Calculated properties

With PBE, we obtain for S4SnZr(110) surface (#74) (slab thickness = 5.1 Å) a surface energy γ of 0.33 J/m2.